Computed values

| Compound | Space group | System | Functional | Remark | Result |
|---|---|---|---|---|---|
| Y₂SnSe₄ | C2/m | - | mBJ | doubtful | mean electron mass 0.69 m_e |
| BaGa2S2Se2 | Cccm | - | SCAN | doubtful: it includes the strain energy of another functional's geometry | energy of formation -1.3 eV/atom |
| Li2ThSnSe4 | P2/m | -2% biaxial strain in the (001) plane | DD-r2SCANH | - | computed smallest direct gap 1.628 eV |
| La₂SeF₂Cl₂ | R-3m | ε_[1-100] = -2.4%, uniaxial | rVV10 | without LO-TO splitting | top optical phonon 333 cm-1 |